[hybrid DFT (HSE06)] SrSeO₃ (space group P2₁/m): calculated band gap = 5.11 eV